First-principles data

Within PBEsol, a nanosheet of SnS (at the lattice parameters of SnSe) is found to have a valence band maximum below the vacuum level of 4.91 eV. Within PBEsol, Sc₄InN₅ (No. 166) (+3.38% [0001]/[11̄00] shear strain) is found to have an average nearest-neighbor distance of 2.211 Å, a min. In–1NN distance of 2.238 Å and a distance from indium to the furthest atom in its first coordination sphere of 2.337 Å. ZrTiTaN₃ (No. 156) was studied in rSCAN, where its computed E_gap equals 0.00 eV. Experimentally, unstrained LaScO3 (perovskite, Pnma) has a density of 5.786 g/cm³ (from unit-cell volume). Within r2SCAN, LaScO₃ (No. 12) (under biaxial strain of -1% in the (100) plane) is found to have a lattice parameter a of 13.70 Å, a unit-cell parameter b of 3.853 Å, a c lattice constant of 6.127 Å, a ρ of 4.773 g/cm^3, an average nearest-neighbor distance of 2.104 Å and a min. Sc–1NN distance of 1.990 Å. When TiS2 (P-3m1) is measured, the bulk modulus is 45.9 GPa. Within GFN1-xTB (tight binding), TiS2 (P-3m1) (remark: doubtful: it relaxed to a cell whose proportions differ from the given one's by over 8%) is found to have a bulk elastic modulus of 47 GPa. SnSSe (No. 186) (under biaxial strain of +0.8% in the (0001) plane) was studied in PBE+D3(BJ), where its lattice parameter a equals 3.784 Å, its c lattice constant equals 11.69 Å, its ρ equals 5.263 g/cm^3, its average nearest-neighbor distance equals 2.652 Å, its min. Sn–1NN distance equals 2.623 Å and its distance from tin to the furthest atom in its first coordination sphere equals 2.710 Å. Within PBE, ZrS₂ (No. 29) is found to have a harmonic mean of the directional hole effective masses of 0.379 mₑ. InPN₂ (No. 59) (at the lattice parameters of InBN₂) was studied in rev-vdW-DF2, where its average nearest-neighbor distance equals 1.654 Å and its mean distance between the phosphorus site and the 3 closest atoms equals 1.583 Å.